Within PET-OMat-S (machine-learned potential), NbHfC (space group Cm) (remark: doubtful: the cell and its end members may not have kept one structure) is found to have an E_mix (ref. Nb2C and Hf2C, both P-3m1) of 14.4 meV per atom.